[r²SCAN+D3(BJ)] Ba₂LaTaO₆ (C2/m), -2% biaxial strain parallel to (001): energy relative to the unstrained structure = 7.460 meV atom⁻¹, average in-plane stress (tensile positive) = -3.772 GPa